Computed values

[DD-r²SCANH] C40 CrSi2 (P6222), -3% biaxial strain in the (0001) plane: calculated direct band gap = 1.221 eV [measured: unstrained CrSi2 (P6222): smallest direct gap = 0.67 eV (optical absorption)]
[HSE06] Cu2CdGeTe4 (I-42m), -0.8% uniaxial strain along [001]: calculated direct band gap = 0.743 eV, total energy per atom referenced to zero strain = 0.217 meV atom⁻¹, σ_uniaxial (tensile > 0) = -0.300 GPa